First-principles data

| Crystal | Space group | Method | Mean distance from Rb to its 6 nearest neighbours [Å] |
|---|---|---|---|
| RbGdSeS | P2/m | GGA-PBEsol | 3.355 |